First-principles data

| Compound | Space group | Case | Method | Remark | Phonon frequency at 50% thermal conductivity accumulation [THz] | Phonon mean free path at 50% cumulative thermal conductivity [nm] |
|---|---|---|---|---|---|---|
| 4H-silicon carbide | P6_3mc, No. 186 | carbon-site scandium, 4H polytype, hexagonal C site, charge state +1, Sc relaxed off-center, resembling a vacancy-interstitial pair, free-carrier scattering neglected, defect concentration 1×10²⁰ cm⁻³, RTA at 300 K | r2SCAN + T-matrix and Boltzmann transport | this method missed its lab check on dopants that give free carriers; the defect's scattering is probably a little low | 2.4 | 1900 |
| cubic BAs | F-43m | interstitial N, charge -1, no free-carrier scattering, 1e20 defects/cm³, 300 K, relaxation-time approximation | PBEsol (partly with r2SCAN force constants) + T-matrix and Boltzmann transport | the same calculation in r2SCAN missed its lab check on dopants that give free carriers; from a small supercell, whose images affect the defect strongly; rough, as an atom is too loosely held to be harmonic; rough, as it relaxed to another structure than r2SCAN's; that move may be an artifact of one k-point; rough, as its distortion may be an artifact of one k-point | 3.6 | 250 |
| monoclinic gallium oxide | - | gallium-site zinc, tetrahedral Ga site, -1 charge state, free-carrier scattering neglected, defect concentration 1 × 10²⁰ cm⁻³, T = 300 K, RTA | HSE06 (partly with r2SCAN force constants) + T-matrix and Boltzmann transport | the same calculation in r2SCAN missed its lab check on dopants that give free carriers; the defect's scattering is probably a little low | 2.2 | 76 |
| zinc-blende Ge0.5Si0.5 | - | germanium-site palladium, ordered structure, neutral defects at 1 × 10²⁰ cm⁻³, 300 K, RTA | r2SCAN + T-matrix and Boltzmann transport | this method missed its lab check; rough, as its electronic state depends on the k-points; the real, disordered material conducts heat much less well; rough, as an atom is too loosely held to be harmonic | 3.3 | 35 |
| α-Al2O3 | R-3c | Pt on Al's site, charge +1, no free-carrier scattering, 1e20 defects/cm³, 300 K, relaxation-time approximation | HSE06 (partly with r2SCAN force constants) + T-matrix and Boltzmann transport | the same calculation in r2SCAN missed its lab check on dopants that give free carriers; the defect's scattering is probably a little low | 4.7 | 26 |
| indium phosphide (InP) | - | In vacancy, q = -3, defect density 1×10²⁰ cm⁻³, RTA at 300 K, without phonon-carrier scattering | PBEsol (partly with r2SCAN force constants) + T-matrix and Boltzmann transport | the same calculation in r2SCAN missed its lab check on dopants that give free carriers; the defect's scattering is probably a little low; the change in the bonds probably reaches beyond the atoms calculated; from a small supercell, whose images affect the defect strongly; a lower structure may have been missed; this charge state may not be the stable one | 0.68 | 570 |
| diamond (carbon) | - | substitutional chlorine atom, q = +1, defect density 1×10²⁰ cm⁻³, RTA at 300 K, without phonon-carrier scattering | r2SCAN + T-matrix and Boltzmann transport | this method missed its lab check on dopants that give free carriers | 4.7 | 1700 |
| indium gallium zinc oxide (ZnInGaO4) | R3m, No. 160 | zinc-site iron, ordered structure, charge state +2, 4 unpaired electrons, phonon-carrier scattering neglected, defect concentration 1×10²⁰ cm⁻³, T = 300 K, RTA | PBEsol (partly with r2SCAN force constants) + T-matrix and Boltzmann transport | the same calculation in r2SCAN missed its lab check on dopants that give free carriers; the defect's scattering is probably a little low; leaves out scattering by the defect's spin or reorientation; the real, disordered material conducts heat much less well | 1.3 | 240 |
| silicon (Si) | - | sodium at an interstitial site, q = +1, defect density 1×10²⁰ cm⁻³, RTA at 300 K, without phonon-carrier scattering | PBEsol (partly with r2SCAN force constants) + T-matrix and Boltzmann transport | the same calculation in r2SCAN missed its lab check on dopants that give free carriers | 1.7 | 1200 |
| magnesium oxide (MgO) | - | magnesium-site potassium, q = -1, defect density 1×10²⁰ cm⁻³, RTA at 300 K, without phonon-carrier scattering | HSE06 (partly with r2SCAN force constants) + T-matrix and Boltzmann transport | the same calculation in r2SCAN missed its lab check on dopants that give free carriers; the defect's scattering is probably a little low | 5.5 | 38 |
| wurtzite AlN | P63mc | Re on Al's site, neutral, 1e20 defects/cm³, 300 K, relaxation-time approximation | r2SCAN + T-matrix and Boltzmann transport | this method missed its lab check | 7.1 | 40 |